DFT results

Calculations on tetragonal Sr5Sb2OTe in #123 with hybrid DFT (HSE06) yield a lowest optical-branch frequency at the BZ center (negative for an imaginary mode) of 40.11 1/cm.
With DFT (r2SCAN), we obtain for trigonal CsK2Cl3 in #164 (remark: without LO-TO splitting) a highest Γ-point phonon frequency of 178 1/cm.
Calculations on BaOsRuO6 in P312 with DFT (r2SCAN) (remark: doubtful) yield a lowest optical-branch frequency at the BZ center (negative for an imaginary mode) of 89.69 1/cm.
With rev-vdW-DF2, we obtain for trigonal As5P3 in #156 (uniaxial [11-20] strain of +2%) a mean density of states in a window of roughly ±0.2 eV centred on EF of 0.155 states/eV per atom.
Calculations on trigonal HfSSe in #156 (-2.4% biaxial (0001) strain at constant perpendicular cell length) with HSE06+D3(BJ) yield a calculated E_gap of 0.37 eV.
Calculations on tetragonal NbSiSb in #129 with DFT (r2SCAN) yield a mean atomic volume of 18.3 Å³/atom.
With AM05, we obtain for chalcopyrite ZnSiP2 in I-42d (-1% uniaxial strain along [110]) a strain energy per atom of 0.884 meV per atom and a uniaxial stress σ (positive in tension) of -1.448 GPa.
Calculations on tetragonal CuHg2GaSe4 in #82 with DFT (r2SCAN) yield a mass density of 6.955 g/cm^3, an avg. NN distance rNN of 2.478 Å, a cell parameter a of 5.928 Å, a length of lattice vector c of 11.55 Å and a mean bond length between the Ga site and its 4 nearest neighbours of 2.434 Å.
Calculations on orthorhombic ZrV2Nb3 in #44 with DFT-PBEsol yield a mean atomic volume of 16.8 Å³/atom.
With PET-OMat-S (machine-learned potential), we obtain for tetragonal TiTaCoAl5 in #123 (remark: not the ground state) a lowest optical-branch frequency at the BZ center (negative for an imaginary mode) of 45.56 1/cm.
With hybrid DFT (HSE06), we obtain for tetragonal Ti2WRh in #123 a mean atomic volume of 15.2 Å³/atom.
Calculations on hexagonal ordered GaSe0.75S0.25 in #186 (+1.2% isotropic strain within the (0001) plane) with SevenNet-0+D3(BJ) (machine-learned potential) yield a strain energy per atom of 2.013 meV per atom and a half-trace of the in-plane stress tensor (compression negative) of 1.099 GPa.